Simulation summary

Calculations on Zr2Li3NaSe6 (C2) with LAK (remark: doubtful: it includes the strain energy of another functional's geometry) yield a Na2ZrSe3–Li2ZrSe3 mixing energy (C2/m endmembers as reference) of 3.526 meV atom⁻¹.